{"formula": "ordered InAs0.4Sb0.6", "sg": "R3m", "case": "(11-20)-plane biaxial strain: +1.5%", "xc": "BEEF-vdW", "cell volume per atom [Å3/atom]": 35.2}
{"formula": "HfCu", "sg": "P4/nmm", "xc": "DFT (r2SCAN)", "density [g cm⁻³]": 12.05, "mean nearest-neighbor separation [Å]": 2.689, "a [Å]": 3.257, "c [Å]": 6.289, "mean distance between the copper site and the 14 closest atoms [Å]": 2.917}
{"formula": "AgCuAsO4", "sg": "I-4", "xc": "DFT (r2SCAN)", "remark": "without LO-TO splitting", "ω_max(Γ) [cm^-1]": 790}
{"formula": "BaSeBr", "sg": "Immm", "case": "-1.5% [010] uniaxial strain", "xc": "DFT (LDA)", "theoretical lowest direct band-gap energy E_dir [eV]": 1.516}
{"formula": "TiMoSi3C5", "sg": "P3m1", "xc": "SevenNet-0 (machine-learned potential)", "cell volume per atom [Å3/atom]": 11.4}
{"formula": "Sr2HgO2Cl2", "sg": "C2/m", "case": "-0.5% biaxial strain in the (001) plane", "xc": "DFT (r2SCAN)", "length of lattice vector b [Å]": 3.954, "c [Å]": 7.715, "density [g cm⁻³]": 5.166, "mean nearest-neighbor separation [Å]": 2.436}
{"formula": "CaMgSbH", "sg": "P4/nmm", "xc": "DFT (PBEsol)", "bulk modulus B [GPa]": 43}
{"formula": "CaF2-type FeSi2", "case": "(111) in-plane biaxial strain of +1%, no out-of-plane cell relaxation", "xc": "MACE-MPA-0 (machine-learned potential)", "remark": "without LO-TO splitting", "ω_max(Γ) [cm^-1]": 264}
{"formula": "Nb2Ta2GeSi", "sg": "P4mm", "xc": "MACE-MPA-0 (machine-learned potential)", "remark": "without LO-TO splitting", "ω_max(Γ) [cm^-1]": 374}
{"formula": "Lu2N", "sg": "R-3m", "xc": "PET-OMat-S (machine-learned potential)", "E_form [eV/atom]": -1.17}
{"formula": "perovskite BiInO3", "sg": "Pna21", "xc": "DD-r2SCANH", "theoretical lowest direct band-gap energy E_dir [eV]": 4.848}
{"formula": "Pd4Ni", "sg": "I4/mmm", "xc": "DFT (PBEsol)", "C13 [GPa]": 179.8, "C33 [GPa]": 250.7, "C44 [GPa]": 104.8, "highest spin moment of any atom [Bohr magnetons]": 0.921, "isotropic Poisson ratio (VRH)": 0.345, "aggregate compressional wave velocity VP [km/s]": 5.070}
{"formula": "RbO3Br", "sg": "R3m", "experiment": "formation enthalpy -367 kJ/mol (298.15 K)", "xc": "MACE-MPA-0 (machine-learned potential)", "remark": "doubtful: it relaxed to a cell whose proportions differ from the given one's by over 8%", "E_form [eV/atom]": -0.85}
{"formula": "Cs2FeCdC6N6", "sg": "Fm-3m", "xc": "hybrid DFT (HSE06)", "theoretical Eg [eV]": 5.68}
{"formula": "AlInS3", "sg": "Cc", "xc": "hybrid DFT (HSE06)", "cell volume per atom [Å3/atom]": 27.4}
{"formula": "AgAlSn", "sg": "F-43m", "case": "in the unit cell of PtAlSn", "xc": "hybrid DFT (HSE06)", "remark": "without LO-TO splitting", "ω_max(Γ) [cm^-1]": 223}
{"formula": "W", "sg": "Pm-3n", "case": "(110)-plane biaxial strain: -2.4%", "xc": "EAM (force field)", "strain energy [meV/atom]": 15.40, "⟨σ∥⟩ (tension positive) [GPa]": -6.904}
{"formula": "ilmenite-type ZnTiO3", "sg": "R-3", "case": "(0001)-plane biaxial strain: -1.2%", "xc": "SG4", "remark": "without LO-TO splitting", "ω_max(Γ) [cm^-1]": 703}
{"formula": "WPd3", "sg": "I4/mmm", "case": "P = 5 GPa", "xc": "DFT (PBEsol)", "electronic density of states near the Fermi level (within about 0.2 eV) [states/eV per atom]": 0.638, "avg. Fermi velocity vF [10⁵ m/s]": 3.976}
{"formula": "Ti3Sn", "sg": "Pm-3m", "case": "+1% [111] uniaxial strain", "xc": "hybrid DFT (HSE06)", "cell volume per atom [Å3/atom]": 17.9}
{"formula": "ZrO2", "sg": "Pbca", "experiment": "ZrO2 (phase not stated): band gap 5.8 eV (gate oxide)", "xc": "HISS", "theoretical Eg [eV]": 6.31}
{"formula": "Mn3Ag3O4", "sg": "R-3m", "xc": "PET-OMat-S (machine-learned potential)", "remark": "not the ground state; without LO-TO splitting", "ω_max(Γ) [cm^-1]": 591}
{"formula": "Co3NiTe8", "sg": "R-3", "xc": "OFR2", "remark": "doubtful: it includes the strain energy of another functional's geometry", "E_form [eV/atom]": -0.21}
{"formula": "Ga2Al3N3P2", "sg": "R3m", "xc": "hybrid DFT (HSE06)", "E_form [eV/atom]": -0.61}